DFT results

compound; symmetry; system; theory; remark; result
Ga₂AlIn₃Se₆; -; 2D sheet, +1.2% equibiaxial in-plane strain; rVV10; -; "hole mass (harmonic mean over directions) 2.544 m_e; energy relative to the unstrained cell 2.206 meV/atom; mean in-plane stress, positive in tension 0.837 N/m"
ordered HgS₀.₅Te₀.₅; #156; -; Stillinger-Weber (force field); -; volume 29.0 Å³/atom
ordered Sn₀.₇₅Ge₀.₂₅O; #12; ε_[001] = +1.5%, uniaxial; rev-vdW-DF2; -; "hole mass (harmonic mean over directions) 2.327 m_e; energy relative to the unstrained cell 0.150 meV/atom; uniaxial stress, positive in tension 0.425 GPa"
Al₂CuAg; #225; -; LDA (VWN); -; "density of states within about 0.2 eV of the Fermi level 0.412 states/eV per atom; mean Fermi velocity 9.543 10⁵ m/s"
ordered Sr₀.₅Ca₀.₅ZrO₃; #25; -; DFT-PBEsol; -; formation energy -3.33 eV/atom
rock-salt YAs; Fm-3m; -; SevenNet-l3i5 (machine-learned potential); without LO-TO splitting; highest zone-center phonon frequency 157 cm-1
IrTiO₄; #14; ε_[001] = -0.5%, uniaxial; DFT-PBEsol; -; "longest distance from O to its first shell of neighbours 2.015 Å; mean transverse strain 0.199 %"
Fe₂PBr; #166; 6 GPa; revTPSS; doubtful; "density of states within about 0.2 eV of the Fermi level 0.279 states/eV per atom; spin polarisation near the Fermi level -44.21 %"
ordered Si₀.₅Ge₁.₅N₂O; #1; -; DFT-PBE; without LO-TO splitting; highest zone-center phonon frequency 955 cm-1
Ga₂CdAs₂; #65; 4 GPa; r2SCAN+D3(BJ); -; calculated band gap 0.00 eV
SnMgO₂; #74; ε_[010] = -3.6%, uniaxial; r2SCAN+D3(BJ); -; "energy relative to the unstrained cell 15.31 meV/atom; uniaxial stress, positive in tension -8.341 GPa"
NbPF; #65; ε_[010] = -1.2%, uniaxial; DFT-PBEsol; -; volume 15.8 Å³/atom
InGaS2; P-6m2; -1.5% uniaxial strain along [0001]; PBE+D3(BJ); -; lowest optical phonon at the zone centre (negative if imaginary) 27.95 cm⁻¹
SnSiGe2O8; P-1; +0.5% biaxial strain in the (001) plane; BLYP; -; "hole mass (harmonic mean over directions) 1.505 m_e; energy relative to the unstrained cell 0.385 meV/atom; mean in-plane stress, positive in tension 1.593 GPa"
ordered Cd₀.₅Hg₀.₅S; #115; in the CdHgSe₂ lattice; DFT-PBEsol; doubtful; "elastic constant C44 23.08 GPa; Poisson's ratio (Hill average) 0.260; longitudinal speed of sound in a polycrystal 3.133 km/s; transverse speed of sound in a polycrystal 1.784 km/s; elastic Debye temperature 192.9 K"
CaLi₆Cl₈; #225; -; DFT-PBEsol; -; mean electron effective mass 0.45 m_e